With r2SCAN, we obtain for amorphous zinc aluminum hafnium indium oxide (Zn0.75Al0.11Hf0.09In0.05O1.17) (remark: a learned potential made the glass) an ε_s of 13.179.

With r2SCAN, we obtain for amorphous Sn48Zn34In18 oxide (remark: a learned potential made the glass) an ε_s of 14.331.

With r2SCAN, we obtain for amorphous silicon boron germanium aluminum oxide (Si0.42B0.29Ge0.18Al0.11O1.8) (remark: a learned potential made the glass) an ε_s of 4.353.

Calculations on amorphous In38Hf29Zn23Sn10 oxide with r2SCAN (remark: a learned potential made the glass) yield an ε_s of 17.180.

Calculations on amorphous tin gallium aluminum zinc oxide (Sn0.5Ga0.21Al0.15Zn0.14O1.68) with r2SCAN (remark: a learned potential made the glass) yield an ε_s of 13.972.

With r2SCAN, we obtain for amorphous hafnium magnesium titanium oxide (Hf0.71Mg0.16Ti0.13O1.84) (remark: a learned potential made the glass) an ε_s of 20.795.

With r2SCAN, we obtain for a-Se-Ge (32 at.% Ge, balance Se) (remark: a learned potential made the glass) an ε_s of 8.468.

Calculations on a-AlHfON (38 at.% Al, 3.3 at.% Hf, 48.7 at.% O and 10 at.% N) with r2SCAN (remark: a learned potential made the glass) yield an ε_s of 10.527.

With r2SCAN, we obtain for amorphous aluminum sodium silicon zirconium oxide (Al0.36Na0.31Si0.17Zr0.16O1.355) (remark: a learned potential made the glass) an ε_s of 8.187.

Calculations on a-Si0.595N0.405:H (16 at.% H, mass density 2.310 g cm⁻³) with r2SCAN (remark: a learned potential made the glass) yield an ε_s of 8.645.

Calculations on a-YSrON (26.7 at.% Y, 17.8 at.% Sr, 51.1 at.% O and 4.4 at.% N) with r2SCAN (remark: a learned potential made the glass) yield an ε_s of 17.096.

Calculations on amorphous silicon aluminum zinc oxide (Si0.6Al0.29Zn0.11O1.745) with r2SCAN (remark: a learned potential made the glass) yield an ε_s of 5.590.

Calculations on amorphous silicon calcium oxide (Si0.51Ca0.49O1.51) with r2SCAN (remark: a learned potential made the glass) yield an ε_s of 8.439.

With r2SCAN, we obtain for a-AlN (remark: a learned potential made the glass) a low-frequency dielectric constant of 9.81 and an ε_∞ of 4.37.

With r2SCAN, we obtain for a-Se-As (39 at.% As, balance Se) (remark: a learned potential made the glass) an ε_s of 11.394.

With r2SCAN, we obtain for amorphous Si52Al35B13 oxide (remark: a learned potential made the glass) an ε_s of 5.006.

With r2SCAN, we obtain for amorphous Hf59Zr35Ba6 oxide (remark: a learned potential made the glass) an ε_s of 20.371.

With r2SCAN, we obtain for amorphous strontium aluminum silicon oxide (Sr0.37Al0.35Si0.28O1.455) (remark: a learned potential made the glass) an ε_s of 8.922.

With r2SCAN, we obtain for a-Se-Si-Ge (32 at.% Si and 25 at.% Ge, balance Se) (remark: a learned potential made the glass) an ε_s of 12.020.

With r2SCAN, we obtain for a-S-Ge-Te (31 at.% Ge and 31 at.% Te, balance S) (remark: a learned potential made the glass) an ε_s of 13.906.

Calculations on a-SiZrON (33.8 at.% Si, 6.9 at.% Zr, 14.8 at.% O and 44.4 at.% N) with r2SCAN (remark: a learned potential made the glass) yield an ε_s of 10.353.

Calculations on amorphous zinc tin indium silicon oxide (Zn0.31Sn0.28In0.24Si0.17O1.57) with r2SCAN (remark: a learned potential made the glass) yield an ε_s of 12.891.

Calculations on a-Se-Si (13 at.% Si, balance Se) with r2SCAN (remark: a learned potential made the glass) yield an ε_s of 7.149.

Calculations on a-Se-Ge-Te (25 at.% Ge and 15 at.% Te, balance Se) with r2SCAN+rVV10 (remark: a learned potential made the glass) yield an ε(0) of 11.2.